[r²SCAN] monoclinic Nb2NiSe4 in C2/m, No. 12: mean Bader basin volume V_Bader of Ni = 11.6 Å^3, mean Bader basin volume V_Bader of Nb = 14.1 Å^3, mean Bader basin volume V_Bader of Se = 23.8 Å^3
[r2SCAN+rVV10] tetragonal Ag2BiCl6 in P42/mnm, No. 136: mean Bader basin volume V_Bader of Ag = 17.4 Å^3, mean Bader basin volume V_Bader of Bi = 20.5 Å^3, mean Bader basin volume V_Bader of Cl = 29.7 Å^3
[r²SCAN] tetragonal Rh5Ga4Ge in P4/mmm, No. 123: mean Bader basin volume V_Bader of Rh = 16.1 Å^3, mean Bader basin volume V_Bader of Ga = 10.9 Å^3, mean Bader basin volume V_Bader of Ge = 12.6 Å^3
[r²SCAN] hexagonal Hf2V3Ge in P63/mmc, No. 194: mean Bader basin volume V_Bader of Hf = 16.3 Å^3, mean Bader basin volume V_Bader of V = 15.5 Å^3, mean Bader basin volume V_Bader of Ge = 21.5 Å^3
[r2SCAN+rVV10] triclinic (C4N2S6F4)(AsF6)2 in P-1, No. 2: mean Bader basin volume V_Bader of C = 5.6 Å^3, mean Bader basin volume V_Bader of As = 5.0 Å^3, mean Bader basin volume V_Bader of N = 15.4 Å^3, mean Bader basin volume V_Bader of S = 20.2 Å^3, mean Bader basin volume V_Bader of F = 14.3 Å^3
[r2SCAN+U] monoclinic FrMnHP3O10 in C2, No. 5: mean Bader basin volume V_Bader of Fr = 42.2 Å^3, mean Bader basin volume V_Bader of Mn = 7.8 Å^3, mean Bader basin volume V_Bader of H = 1.1 Å^3, mean Bader basin volume V_Bader of P = 2.9 Å^3, mean Bader basin volume V_Bader of O = 16.7 Å^3
[r²SCAN] La2RhPtSi4 in Amm2: mean Bader basin volume V_Bader of La = 21.0 Å^3, mean Bader basin volume V_Bader of Rh = 18.9 Å^3, mean Bader basin volume V_Bader of Pt = 22.1 Å^3, mean Bader basin volume V_Bader of Si = 17.6 Å^3
[r²SCAN] orthorhombic Mn4GaAl3 in Pmmm, No. 47: mean Bader basin volume V_Bader of Mn = 14.8 Å^3, mean Bader basin volume V_Bader of Ga = 16.9 Å^3, mean Bader basin volume V_Bader of Al = 11.8 Å^3
[r²SCAN] monoclinic CaZr5N6 in C2/m, No. 12: mean Bader basin volume V_Bader of Ca = 10.3 Å^3, mean Bader basin volume V_Bader of Zr = 11.6 Å^3, mean Bader basin volume V_Bader of N = 13.3 Å^3
[r²SCAN] Ca2CoPt3Ge4 in P-4m2: mean Bader basin volume V_Bader of Ca = 13.4 Å^3, mean Bader basin volume V_Bader of Co = 14.9 Å^3, mean Bader basin volume V_Bader of Pt = 24.6 Å^3, mean Bader basin volume V_Bader of Ge = 16.7 Å^3
[r²SCAN] monoclinic KVOF4 in P21/c, No. 14: mean Bader basin volume V_Bader of K = 19.6 Å^3, mean Bader basin volume V_Bader of V = 6.3 Å^3, mean Bader basin volume V_Bader of O = 17.3 Å^3, mean Bader basin volume V_Bader of F = 14.4 Å^3
[r²SCAN] Pd2Pt3Cu2 in C2/m: mean Bader basin volume V_Bader of Pd = 15.1 Å^3, mean Bader basin volume V_Bader of Pt = 16.1 Å^3, mean Bader basin volume V_Bader of Cu = 10.7 Å^3
[r²SCAN] triclinic Ni2RuSe4 in P-1, No. 2: mean Bader basin volume V_Bader of Ni = 11.4 Å^3, mean Bader basin volume V_Bader of Ru = 15.2 Å^3, mean Bader basin volume V_Bader of Se = 20.8 Å^3
[r2SCAN+rVV10] monoclinic Cs2CdNp2S6 in C2/m, No. 12: mean Bader basin volume V_Bader of Cs = 37.1 Å^3, mean Bader basin volume V_Bader of Cd = 17.7 Å^3, mean Bader basin volume V_Bader of Np = 19.0 Å^3, mean Bader basin volume V_Bader of S = 31.8 Å^3
[r2SCAN+rVV10] Tl5Po2Cl in I4/mcm: mean Bader basin volume V_Bader of Tl = 30.5 Å^3, mean Bader basin volume V_Bader of Po = 39.9 Å^3, mean Bader basin volume V_Bader of Cl = 32.0 Å^3
[r²SCAN] monoclinic Li3PaU2S6 in C2/m, No. 12: mean Bader basin volume V_Bader of Li = 3.9 Å^3, mean Bader basin volume V_Bader of Pa = 20.4 Å^3, mean Bader basin volume V_Bader of U = 21.0 Å^3, mean Bader basin volume V_Bader of S = 29.1 Å^3